DFT results

With DFT (PBEsol), we obtain for B3As2Sb in I-4m2 (-2% biaxial strain in the (001) plane) an elastic strain energy of 10.59 meV per atom and an avg. in-plane stress (+ = tension) of -5.860 GPa.
Calculations on Ra2LuBiO6 in Fm-3m with v2-sregTM (remark: doubtful) yield a hole effective mass (harmonic mean over directions) of 1.108 m0.
With DFT (r2SCAN), we obtain for CaPdCu in Imma a theoretical VBM–CBM gap of 0.00 eV.
With DD-r2SCANH, we obtain for AlNbO4 in F-43m a theoretical VBM–CBM gap of 9.27 eV.
With hybrid DFT (HSE06), we obtain for Nb3RuCN3 in Pm a cell volume per atom of 10.6 Å^3/atom.
Calculations on Cd3Zn2S3Se2 in R3m with DFT (r2SCAN) yield a lowest zone-center optical phonon frequency (negative if imaginary) of 28.81 cm^-1, an average electronic part of the relative permittivity of 5.880 and a direction-averaged n(0) of 2.425.
Calculations on TiClI3 in P63mc (at a pressure of 3 GPa) with rVV10 (remark: without LO-TO splitting) yield a top zone-centre optical mode of 442 cm^-1.
Calculations on Zr5Ru in Cmmm with HISS yield a theoretical VBM–CBM gap of 0.00 eV.